Computed values

hexagonal ScNi₂Sn (P6₃/mmc)
functional: r2SCAN meta-GGA
magnetic moment: 0.0 μ_B/atom

triclinic Li₂V(PO₄)F₂ (P1̄)
functional: r2SCAN+U
remark: the magnetic order is undecided
magnetic moment: 0.2 μ_B/atom

monoclinic NaSO₂ (P2/c)
functional: r2SCAN+rVV10
magnetic moment: 0.0 μ_B/atom

AgBiSn2Se4 (R-3m)
functional: r2SCAN+rVV10
magnetic moment: 0.0 μ_B/atom

monoclinic K₃CuF₅ (C2/c)
functional: r2SCAN meta-GGA
magnetic moment: 0.0 μ_B/atom

trigonal Sr₃P₂ (P3̄m1)
functional: r2SCANh
magnetic moment: 0.0 μ_B/atom

CrVF5 (C2/c)
functional: PBE+U
magnetic moment: 0.0 μ_B/atom
observed: saturation moment per atom = 0.123 μB

tetragonal Mn₈Al₉Si₇ (P4mm)
functional: r2SCAN meta-GGA
remark: the magnetic order is undecided
magnetic moment: 0.0 μ_B/atom

tetragonal LuFe₈Co₄ (I4/mmm)
functional: DFT (PBE)
magnetic moment: 2.0 μ_B/atom

cubic HgAl₂O₄ (Fd3̄m)
functional: DFT (PBE)
magnetic moment: 0.0 μ_B/atom

YZr2SbO4 (P4/mmm)
functional: r2SCAN meta-GGA
magnetic moment: 0.0 μ_B/atom

tetragonal Mn₃Co₅Al₂ (I4/m)
functional: r2SCAN meta-GGA
magnetic moment: 1.2 μ_B/atom